Computed values

CaPdIn5 [No. 123], (112) surface plane by DFT-r2SCAN => work function 3.9 eV